Simulation summary

Q: What does HSE06@PBE give for ordered Hf₀.₅Zr₀.₅O₂ [Pc]?
A: The computed Eg (direct) is 6.307 eV.

Task: estimate the revPBE result for the (010) surface of MnP-type PdGe [Pnma] (3.6 Å film).
Answer: near-Fermi-level density of states (DOS, window half-width ≈ 0.4 eV) 0.558 states/eV per atom

Task: estimate the PET-MAD-S 1.6+D3(BJ) (machine-learned potential) result for the (100) facet of ordered AlSe₀.₅S₀.₅ [Pmn2₁] (7.5 Å film).
Answer: γ_surf 0.77 J/m²

Q: What does r2SCAN+D3(BJ) give for In₂AlGaP₂As₂ [C2] (remark: doubtful: it includes the strain energy of another functional's geometry)?
A: The enthalpy of mixing ΔH_mix from the I212121 end members InGaPAs and InAlPAs is 1.101 meV/atom.

In experiments on MnSb (P63/mmc), the ordered moment is 3.3 μB (NiAs type, powder, for Mn, 293 K, magnetic form factor extrapolated to zero scattering vector, neutron diffraction).
Task: estimate the DFT-PBE result for MnSb [P6₃/mmc].
Answer: near-Fermi-level density of states (DOS, window half-width ≈ 0.2 eV) 0.620 states/eV per atom, Fermi-surface average of vF 3.681 10⁵ m/s, spin polarization near the Fermi level -18.08 % and maximum atom-resolved spin moment 2.999 μ_B

Task: estimate the DFT (LDA) result for YPt₅ [P6/mmm].
Answer: cell volume per atom 17.5 Å³/atom

Task: estimate the DFT-PBE result for AlGaZnO₄ [Imma].
Answer: computed energy band gap 3.00 eV

Q: What does rVV10 give for the (110) facet of In₂Si₂O₇ [C2/m] (15.6 Å film) (remark: doubtful: it includes the strain energy of another functional's geometry)?
A: The γ_surf is 1.00 J/m².

Task: estimate the rev-vdW-DF2 result for a two-dimensional (2D) nanosheet of 4Hb-TaSe₂ (1 layer).
Answer: heat of formation -0.70 eV per atom

Task: estimate the DFT (LDA) result for a two-dimensional (2D) nanosheet of ZrPt₂Se₂S₄ (remark: doubtful: it includes the strain energy of another functional's geometry).
Answer: alloy formation energy referenced to the corresponding Zr₃Se₂S₄ and Pt₃Se₂S₄ sheets 52.00 meV/atom

Task: estimate the MACE-MPA-0 (machine-learned potential) result for the (11-20) surface of In5PAsSb3 [R3m] (6.7 Å film).
Answer: γ_surf 0.40 J/m²

Q: What does DFT-r2SCAN give for the point defect Fe_Ge (site 2 of 2) in SnGe₂N₄ [Cc] (25% Fe)?
A: The unit-cell edge length a is 6.923 Å, the cell parameter along the b axis is 10.16 Å, the cell length c is 6.075 Å, the average distance from the dopant site to its 4 nearest neighbors is 1.923 Å and the relative change in volume per atom is 1.427 %.

Q: What does DFT-PBEsol give for the point defect K_Cs in CsMn₂P₂ [I4/mmm] (1 in 5)?
A: The substitutional energy is 0.20 eV.

Q: What does DFT-PBEsol give for the (11-20) facet of CdAg [P-6m2] (9.0 Å film)?
A: The average nearest-neighbour interatomic distance is 2.828 Å, the slab thickness between the outermost nuclei is 7.459 Å and the shortest interatomic distance is 2.802 Å.

Task: estimate the DFT-PBEsol result for a two-dimensional (2D) nanosheet of ordered GaSe₀.₆₂₅S₀.₃₇₅.
Answer: average nearest-neighbour interatomic distance 2.394 Å, thickness t measured between outermost atomic centres 4.880 Å, unit-cell edge length a 7.378 Å, cell parameter along the b axis 12.77 Å, mean nearest-neighbour (NN) distance of sulfur for a coordination number of 3 2.361 Å and mean nearest-neighbour (NN) distance of selenium for a coordination number of 3 2.460 Å

Task: estimate the DFT-r2SCAN result for a neutral Li interstitial in BaTiSi3O9 [P-6c2] (28-atom cell).
Answer: maximum host-atom displacement 0.291 Å